compound & case & functional & remark & result \\
\hline
first transition state in the aqueous cleavage of the Si-Si bond of Si(OH)3-SiH2PH2 (a cluster model of phosphorus-doped silicon) by HF2⁻ & 3 further explicit waters, etchant at 1 mol/L, associative path; at this point: Si-F forms and H transfer & B3LYP-D4/C-PCM & - & r(Si–Si_leaving) 2.328 Å; magnitude of the imaginary wavenumber 138 cm⁻¹; Si-F distance (forming bond) 2.271 Å; entering group–reaction centre–leaving group angle 75 deg \\
In-Zn-O in the amorphous phase (In:Zn at. ratio 1:5) & O atom (neighbours Zn at 1.81 Å (which has 3 O), Zn at 1.91 Å (4 O), Zn at 1.95 Å (4 O); 3.3 Å from the defect) at an O vacancy with one H 2.0 Å away (charge 0; as H on metal; the missing O was bonded to 4 Zn; the metals nearest to the vacant site are Zn at 1.9 Å, Zn at 1.9 Å, Zn at 2.3 Å, Zn at 2.4 Å and Zn at 3.4 Å) & DFT (r2SCAN) & not checked against measurements; a learned potential made the glass; it may ionize in a larger cell; this form is never the stable one in HSE06 & ¹⁷O isotropic hyperfine coupling constant -21.4 MHz; principal value of A(¹⁷O) with the smallest magnitude -16.0 MHz; oxygen-17 principal hyperfine parameter A of intermediate magnitude -16.1 MHz; oxygen-17 principal hyperfine parameter A of largest magnitude -32.1 MHz \\
XeF$_2$/Si(111):CH$_3$, with each top-layer Si bonded to a single CH$_3$ & adsorbed as the whole molecule, 0.87 per square nanometre & r2SCAN+rVV10 & not checked against measurements; the gap nearly closes, so it's sensitive to the cell and method; at best metastable, as a reacted form is lower in r2SCAN+rVV10 & E$_{slab}$+ads − E$_{slab}$ − E$_{ads}$,free -0.23 eV \\
fluorinated wurtzite ZnO(10$\bar{1}$0) slab, 11.9 F per nm² & C atom (bonded to 3 H and N; one of 2 alike) of intact adsorbed SiMe3(NMe2), θ = 0.75 nm⁻² & r2SCAN ΔSCF on r2SCAN+rVV10 geometries & its lab check passed, but had no case like this; the surface is metastable, as it has a lower form; a bond of the surface opens & C 1s BE (vs. E$_{vac}$ of the adsorbate-free surface, one-point calibration to experiment) 292.23 eV \\